First-principles data

AgNbO3 in R-3c was studied in PBEsol, where its electron effective mass equals 0.42 mₑ.

Within PBEsol, monoclinic Ge1 Pd1 Pt1 Si1 in Pm is found to have a DOS within ~0.4 eV of EF of 0.271 states/eV per atom.

tetragonal Ba1 O4 Sr1 in P4/mmm (periodic 1/1 multilayer) was studied in PBE, where its formation energy from the elements equals -1.85 eV/atom.

Within PBE+D3(BJ), a two-dimensional structure of Bi1 Sb1 Te3 (bilayer, parallel stacking, Te over Sb) is found to have a lattice parameter along the a axis of 4.291 Å, an average nearest-neighbor distance of 3.053 Å, a thickness between the outermost atoms of 17.93 Å and a center-to-center interlayer distance of 10.44 Å.

Within PBEsol, SiMoN2 in P63/mmc is found to have a density of 7.102 g/cc, an average nearest-neighbor distance of 2.040 Å, a lattice parameter along the a axis of 2.718 Å, a lattice parameter c of 11.11 Å and an average nearest-neighbor distance around Si (CN = 6) of 1.979 Å.

monoclinic Al2 Bi1 In2 P2 Sb1 in Pc (periodic 2/2 multilayer) was studied in PBE, where its V/N equals 27.2 Å^3/atom.

Within PBEsol, hexagonal WN (tungsten mononitride) in P63/mmc is found to have a DOS within ~0.4 eV of EF of 0.331 states/eV per atom.

Within PW91, CrSiMo2N4 in P-6m2 (1 + 1 superlattice) is found to have a DOS within ~0.4 eV of EF of 0.486 states/eV per atom.

Within r2SCAN, orthorhombic Ge1 O4 Si1 in Pmma (periodic 2/2 multilayer) (remark: doubtful) is found to have a hole eff. mass (directional harmonic avg.) of 2.009 mₑ.

monoclinic Ge4 S2 Se1 Te1 in Pm (periodic 3/3 multilayer) was studied in rVV10, where its V/N equals 25.0 Å^3/atom.

monoclinic Al1 Ga1 In2 Sb4 in Pm (periodic 2/2 multilayer) was studied in r2SCAN, where its average nearest-neighbor distance around Ga (CN = 4) equals 2.703 Å and its average nearest-neighbor distance around Al (CN = 4) equals 2.712 Å.

Within PBEsol, trigonal Al1 N2 W1 in P3m1 is found to have a calculated bandgap energy of 0.00 eV.